Simulation summary

We ran r2SCAN+rVV10 on OH on Sb's site in free-standing monolayer antimonene (buckled honeycomb) (remark: depends on the cell's size; not checked against measurements) and found that its formation energy when neutral (from O2 gas, H2 gas and solid Sb) is -1.11 eV and its charge-neutral formation energy with monolayer-referenced μ_Sb and element-referenced μ for the rest is -0.92 eV.

We ran r2SCAN+rVV10 on Nb_In defect in a free-standing InSe monolayer (remark: a lower bound, as the guest's own compounds aren't counted; not checked against measurements) and found that its neutral defect formation energy (In-rich, Nb from bcc Nb) is 1.69 eV and its neutral defect formation energy (Se-rich, Nb from bcc Nb) is 0.49 eV.

We ran r2SCAN+rVV10 on Hf_Mo with adjacent adsorbed H in monolayer 2H-MoTe2 without substrate (remark: the same atoms are lower as another defect; not checked against measurements) and found that its formation energy when neutral (from hcp Hf, H2 gas and bcc Mo) is -0.30 eV.

When substitutional Te on one Se site with an adjacent Se vacancy on the opposite side of free-standing monolayer 2H-WSe2 is calculated with rev-vdW-DF2 (remark: a lower bound, as the guest's own compounds aren't counted; not checked against measurements), the defect formation energy in the neutral charge state, W-rich limit, elemental solid Te reference is 2.09 eV and the defect formation energy in the neutral charge state, Se-rich limit, elemental solid Te reference is 3.57 eV.

When Nb on Se's site in free-standing monolayer 2H-MoSe2 is calculated with r2SCAN+rVV10 (remark: not checked against measurements), the E_form (neutral) w.r.t. bcc Nb and solid Se is 4.06 eV.

When Nb-for-N substitution in a suspended h-BN monolayer is calculated with r2SCAN+rVV10 (remark: the same atoms are lower as another defect; depends on the cell's size; a lower bound, as the guest's own compounds aren't counted; not checked against measurements), the neutral defect formation energy (B-rich, Nb from bcc Nb) is 8.20 eV and the neutral defect formation energy (N-rich, Nb from bcc Nb) is 10.89 eV.

We ran rev-vdW-DF2 on Sn_W with adjacent adsorbed H in monolayer 2H-WS2 without substrate (remark: the same atoms are lower as another defect; not checked against measurements) and found that its formation energy when neutral (from α-Sn, H2 gas and bcc W) is 5.57 eV.

We ran r2SCAN+rVV10 on substitutional As on the Se site in freestanding 1T-SnSe2 monolayer (remark: a lower bound, as the guest's own compounds aren't counted; not checked against measurements) and found that its defect formation energy in the neutral charge state, Sn-rich limit, elemental solid As reference is 1.38 eV and its defect formation energy in the neutral charge state, Se-rich limit, elemental solid As reference is 1.93 eV.

We ran r2SCAN+rVV10 on substitutional Ni on the S site in freestanding 1T-HfS2 monolayer (remark: a lower bound, as the guest's own compounds aren't counted; not checked against measurements) and found that its defect formation energy in the neutral charge state, Hf-rich limit, bulk fcc Ni as the Ni reservoir is 1.68 eV and its defect formation energy in the neutral charge state, S-rich limit, bulk fcc Ni as the Ni reservoir is 4.29 eV.

We ran rev-vdW-DF2 on substitutional Fe on the Zr site in freestanding 1T-ZrSe2 monolayer (remark: depends on the cell's size; a lower bound, as the guest's own compounds aren't counted; not checked against measurements) and found that its neutral defect formation energy (Zr-rich, Fe from bcc Fe) is 4.65 eV and its neutral defect formation energy (Se-rich, Fe from bcc Fe) is 0.76 eV.

When substitutional Mn on the Pt site in freestanding 1T-PtSe2 monolayer is calculated with rev-vdW-DF2 (remark: a lower bound, as the guest's own compounds aren't counted; not checked against measurements), the formation energy E_f of the neutral defect in the Pt-rich limit, relative to alpha-Mn is -0.02 eV and the formation energy E_f of the neutral defect in the Se-rich limit, relative to alpha-Mn is -0.90 eV.

We ran r2SCAN+rVV10 on Mo-site Al paired with a neighbouring S vacancy in free-standing ML 2H-MoS2 (remark: a lower bound, as the guest's own compounds aren't counted; not checked against measurements) and found that its defect formation energy in the neutral charge state, Mo-rich limit, bulk fcc Al as the Al reservoir is 3.31 eV and its defect formation energy in the neutral charge state, S-rich limit, bulk fcc Al as the Al reservoir is 1.92 eV.

When substitutional Fe on the Zr site in freestanding 1T-ZrS2 monolayer is calculated with r2SCAN+rVV10 (remark: a lower bound, as the guest's own compounds aren't counted; not checked against measurements), the neutral defect formation energy (Zr-rich, Fe from bcc Fe) is 5.37 eV and the neutral defect formation energy (S-rich, Fe from bcc Fe) is 0.18 eV.